DFT results

Hf0.5Zr0.5O2:(Nb,N) in the polar Pca2₁ phase, 6.25% cation-site Nb and 3.12% anion-site N (stress-free, one quasi-random Hf15Zr15Nb2O62N2 cell, lowest unconstrained path found for polarization reversal in 32 formula units) was studied in LDA (remark: not checked against measurements), where its activation barrier for ferroelectric switching equals 48.4 meV per formula unit.
Within PBEsol, wurtzite AlN with 8.33% Zn and 8.33% Si on the cation sublattice (stress-free, one quasi-random Al40Zn4Si4N48 cell, uniform polarization reversal through the layered hexagonal structure) (remark: not checked against measurements) is found to have an activation barrier for ferroelectric switching of 222.3 meV per formula unit, an energy of the polarization-reversed state with respect to the starting state, for a fixed dopant arrangement of 0.6 meV per formula unit and a Ps along c (ΔP/2) of 135.5 μC cm⁻².
Within r2SCAN, polar Pca2₁ Hf0.5Zr0.5O2 with cation-site fractions of 6.25% Ca and 6.25% W (stress-free, one quasi-random Hf14Zr14Ca2W2O64 cell, uniform polarization reversal through the tetragonal structure) (remark: not checked against measurements) is found to have an activation barrier for ferroelectric switching of 30.3 meV per formula unit, an energy of the polarization-reversed state with respect to the starting state, for a fixed dopant arrangement of -9.4 meV per formula unit and a Ps along c (ΔP/2) of 50.2 μC cm⁻².
Within HSE06 on r2SCAN+rVV10 geometries, polar orthorhombic (Pca21) ZrO2 with Sc on 6.25% of the cation sites, compensating vacancies on 1.56% of the O sites and uncompensated vacancies on 1.56% of the O sites (stress-free, one quasi-random Zr30Sc2O62 cell, lowest unconstrained path found for polarization reversal in 32 formula units) (remark: not checked against measurements; a path that begins at a vacancy wasn't tried) is found to have an activation barrier for ferroelectric switching of 34.6 meV per formula unit.
Within r2SCAN+rVV10, Pca2₁ HfO2 with 6.25% Ti on the cation sites (stress-free, one quasi-random Hf30Ti2O64 cell, uniform polarization reversal with the polar and spacer layers swapping roles) (remark: not checked against measurements) is found to have an activation barrier for ferroelectric switching of 70.3 meV per formula unit, an energy of the polarization-reversed state with respect to the starting state, for a fixed dopant arrangement of 0.0 meV per formula unit and a Ps along c (ΔP/2) of 54.1 μC cm⁻².
Pca2₁ HfO2 with 3.12% Mg on cation sites, compensated by vacancies on 1.56% of O sites ((001) film at +1% biaxial strain, one quasi-random Hf31MgO63 cell, uniform polarization reversal with oxygen crossing the cation planes, through Pbcm) was studied in r2SCAN+rVV10 (remark: not checked against measurements), where its activation barrier for ferroelectric switching equals 162.9 meV per formula unit, its energy of the polarization-reversed state with respect to the starting state, for a fixed dopant arrangement equals 0.0 meV per formula unit and its Ps along c (ΔP/2) equals 67.9 μC cm⁻².
Within r2SCAN, polar Pca2₁ HfO2 with cation-site fractions of 6.25% Y and 6.25% Ta (stress-free, one quasi-random Hf28Y2Ta2O64 cell, uniform polarization reversal through the tetragonal structure) (remark: not checked against measurements) is found to have an activation barrier for ferroelectric switching of 68.0 meV per formula unit, an energy of the polarization-reversed state with respect to the starting state, for a fixed dopant arrangement of -3.5 meV per formula unit and a Ps along c (ΔP/2) of 51.4 μC cm⁻².
Within HSE06 on r2SCAN+rVV10 geometries, wurtzite AlN with Sc on 33.3% of the cation sites (stress-free, one quasi-random Al32Sc16N48 cell, lowest unconstrained path found for polarization reversal in 48 formula units) (remark: not checked against measurements) is found to have an activation barrier for ferroelectric switching of 56.9 meV per formula unit.
wurtzite GaN doped with Hf (6.25% of cation sites), charge-compensated by cation vacancies (2.08% of cation sites) (stress-free, one quasi-random Ga44Hf3N48 cell, uniform polarization reversal through the layered hexagonal structure) was studied in HSE06 on r2SCAN+rVV10 geometries (remark: not checked against measurements), where its activation barrier for ferroelectric switching equals 382.2 meV per formula unit.
Pca2₁ Hf0.5Zr0.5O2 with 6.25% Cd on cation sites, compensated by vacancies on 3.12% of O sites (stress-free, one quasi-random Hf15Zr15Cd2O62 cell, lowest unconstrained path found for polarization reversal in 32 formula units) was studied in LDA (remark: not checked against measurements), where its activation barrier for ferroelectric switching equals 30.1 meV per formula unit.
polar Pca2₁ Hf0.5Zr0.5O2 with cation-site fractions of 12.5% Y and 12.5% Ta (stress-free, one quasi-random Hf12Zr12Y4Ta4O64 cell, lowest unconstrained path found for polarization reversal in 32 formula units) was studied in r2SCAN (remark: not checked against measurements), where its activation barrier for ferroelectric switching equals 24.3 meV per formula unit.
polar Pca2₁ Hf0.5Zr0.5O2 with cation-site fractions of 3.12% Sc and 3.12% Ta (stress-free, one quasi-random Hf15Zr15ScTaO64 cell, uniform polarization reversal with oxygen crossing the cation planes, through Pbcm) was studied in r2SCAN+rVV10 (remark: not checked against measurements), where its activation barrier for ferroelectric switching equals 148.4 meV per formula unit, its energy of the polarization-reversed state with respect to the starting state, for a fixed dopant arrangement equals 0.3 meV per formula unit and its Ps along c (ΔP/2) equals 67.6 μC cm⁻².
Within r2SCAN+rVV10, polar orthorhombic ZrO2 whose cation sites are 6.25% Gd and 3.12% Ge, with 1.56% of the O sites vacant to compensate (stress-free, one quasi-random Zr29Gd2GeO63 cell, lowest unconstrained path found for polarization reversal in 32 formula units) (remark: not checked against measurements; its saddle is one of uniform reversal) is found to have an activation barrier for ferroelectric switching of 25.8 meV per formula unit.
Within PBEsol, polar o-phase (Pca21) HfO2 containing uncompensated O vacancies at a site concentration of 1.56% (stress-free, Hf32O63 cell, uniform polarization reversal with the polar and spacer layers swapping roles) (remark: not checked against measurements; another path to the same state is lower) is found to have an activation barrier for ferroelectric switching of 102.3 meV per formula unit.
Within r2SCAN+rVV10, polar orthorhombic ZrO2 whose cation sites are 3.12% La and 3.12% Gd, with 1.56% of the O sites vacant to compensate (stress-free, one quasi-random Zr30LaGdO63 cell, uniform polarization reversal with oxygen crossing the cation planes, through Pbcm) (remark: not checked against measurements) is found to have an activation barrier for ferroelectric switching of 121.8 meV per formula unit, an energy of the polarization-reversed state with respect to the starting state, for a fixed dopant arrangement of -3.7 meV per formula unit and a Ps along c (ΔP/2) of 65.0 μC cm⁻².
Within PBEsol, wurtzite Al0.67Sc0.33N doped with 16.7% Ga on the cation sites ((0001) film at -2% biaxial strain, one quasi-random Al24Sc16Ga8N48 cell, lowest unconstrained path found for polarization reversal in 48 formula units) (remark: not checked against measurements) is found to have an activation barrier for ferroelectric switching of 74.1 meV per formula unit.
Within LDA, Pca2₁ Hf0.5Zr0.5O2 with 6.25% Be on cation sites, compensated by vacancies on 3.12% of O sites (stress-free, one quasi-random Hf15Zr15Be2O62 cell, uniform polarization reversal with oxygen crossing the cation planes, through Pbcm) (remark: not checked against measurements) is found to have an activation barrier for ferroelectric switching of 181.9 meV per formula unit, an energy of the polarization-reversed state with respect to the starting state, for a fixed dopant arrangement of 51.3 meV per formula unit and a Ps along c (ΔP/2) of 68.7 μC cm⁻².
wurtzite GaN with Gd on 16.7% of the cation sites ((0001) film at -1% biaxial strain, one quasi-random Ga40Gd8N48 cell, lowest unconstrained path found for polarization reversal in 48 formula units) was studied in r2SCAN (remark: not checked against measurements), where its activation barrier for ferroelectric switching equals 91.9 meV per formula unit.
Within HSE06 on r2SCAN+rVV10 geometries, polar orthorhombic (Pca21) ZrO2 with Y on 6.25% of the cation sites and Ta on 6.25% of the cation sites ((001) film at 0% biaxial strain, one quasi-random Zr28Y2Ta2O64 cell, lowest unconstrained path found for polarization reversal in 32 formula units) (remark: not checked against measurements; its saddle is one of uniform reversal) is found to have an activation barrier for ferroelectric switching of 31.3 meV per formula unit.
Pca2₁ HfO2 with 3.12% Ca on cation sites, compensated by vacancies on 1.56% of O sites ((111) film at +2% biaxial strain, one quasi-random Hf31CaO63 cell, uniform polarization reversal with oxygen crossing the cation planes, through Pbcm) was studied in r2SCAN+rVV10 (remark: not checked against measurements), where its activation barrier for ferroelectric switching equals 170.2 meV per formula unit, its energy of the polarization-reversed state with respect to the starting state, for a fixed dopant arrangement equals -1.3 meV per formula unit, its Ps along c (ΔP/2) equals 70.1 μC cm⁻² and its out-of-plane spontaneous polarisation equals 39.8 μC cm⁻².
Within PBEsol, polar orthorhombic (Pca21) ZrO2 ((001) film at -1% biaxial strain, uniform polarization reversal with oxygen crossing the cation planes, through Pbcm) (remark: not checked against measurements) is found to have an activation barrier for ferroelectric switching of 135.0 meV per formula unit and a Ps along c (ΔP/2) of 65.4 μC cm⁻².
Within LDA, polar orthorhombic (Pca21) HfO2 (stress-free, uniform polarization reversal through the tetragonal structure) (remark: not checked against measurements) is found to have an activation barrier for ferroelectric switching of 78.9 meV per formula unit.
Within r2SCAN, polar Pca2₁ ZrO2 with cation-site fractions of 3.12% Gd and 3.12% Nb (stress-free, one quasi-random Zr30GdNbO64 cell, uniform polarization reversal with oxygen crossing the cation planes, through Pbcm) (remark: not checked against measurements) is found to have an activation barrier for ferroelectric switching of 139.7 meV per formula unit, an energy of the polarization-reversed state with respect to the starting state, for a fixed dopant arrangement of 0.5 meV per formula unit and a Ps along c (ΔP/2) of 68.1 μC cm⁻².
Within r2SCAN+rVV10, polar orthorhombic ZrO2 whose cation sites are 3.12% Gd and 3.12% Ga, with 1.56% of the O sites vacant to compensate (stress-free, one quasi-random Zr30GdGaO63 cell, uniform polarization reversal with the polar and spacer layers swapping roles) (remark: not checked against measurements) is found to have an activation barrier for ferroelectric switching of 28.2 meV per formula unit, an energy of the polarization-reversed state with respect to the starting state, for a fixed dopant arrangement of 12.3 meV per formula unit and a Ps along c (ΔP/2) of 47.2 μC cm⁻².
polar orthorhombic (Pca21) HfO2 with Pb on 6.25% of the cation sites and compensating vacancies on 3.12% of the O sites (stress-free, one quasi-random Hf30Pb2O62 cell, lowest unconstrained path found for polarization reversal in 32 formula units) was studied in HSE06 on r2SCAN+rVV10 geometries (remark: not checked against measurements), where its activation barrier for ferroelectric switching equals 41.3 meV per formula unit.
Pca2₁ ZrO2 with 3.12% Mg on cation sites, compensated by vacancies on 1.56% of O sites ((001) film at -1% biaxial strain, one quasi-random Zr31MgO63 cell, uniform polarization reversal with oxygen crossing the cation planes, through Pbcm) was studied in HSE06 on r2SCAN+rVV10 geometries (remark: not checked against measurements), where its activation barrier for ferroelectric switching equals 151.1 meV per formula unit.
wurtzite AlN doped with 33.3% Sc on the cation sites ((0001) film at +1% biaxial strain, one quasi-random Al32Sc16N48 cell, lowest unconstrained path found for polarization reversal in 48 formula units) was studied in r2SCAN+rVV10 (remark: not checked against measurements), where its activation barrier for ferroelectric switching equals 55.3 meV per formula unit.
wurtzite GaN with Zn on 16.7% of the cation sites and Hf on 16.7% of the cation sites (stress-free, one quasi-random Ga32Zn8Hf8N48 cell, lowest unconstrained path found for polarization reversal in 48 formula units) was studied in r2SCAN+rVV10 (remark: not checked against measurements), where its activation barrier for ferroelectric switching equals 87.3 meV per formula unit.
wurtzite GaN doped with 8.33% Gd on the cation sites ((0001) film at -3% biaxial strain, one quasi-random Ga44Gd4N48 cell, uniform polarization reversal through the layered hexagonal structure) was studied in HSE06 on r2SCAN+rVV10 geometries (remark: not checked against measurements), where its activation barrier for ferroelectric switching equals 569.5 meV per formula unit.
wurtzite GaN doped with 33.3% In on the cation sites ((0001) film at -1% biaxial strain, one quasi-random Ga32In16N48 cell, lowest unconstrained path found for polarization reversal in 48 formula units) was studied in PBEsol (remark: not checked against measurements), where its activation barrier for ferroelectric switching equals 108.6 meV per formula unit.
polar orthorhombic (Pca21) HfO2 with Sc on 12.5% of the cation sites and F on 6.25% of the anion sites (stress-free, one quasi-random Hf28Sc4O60F4 cell, lowest unconstrained path found for polarization reversal in 32 formula units) was studied in r2SCAN+rVV10 (remark: not checked against measurements), where its activation barrier for ferroelectric switching equals 48.7 meV per formula unit.
Within PBEsol, ZrO2:(Al,F) in the polar Pca2₁ phase, 6.25% cation-site Al and 3.12% anion-site F (stress-free, one quasi-random Zr30Al2O62F2 cell, lowest unconstrained path found for polarization reversal in 32 formula units) (remark: not checked against measurements) is found to have an activation barrier for ferroelectric switching of 35.0 meV per formula unit.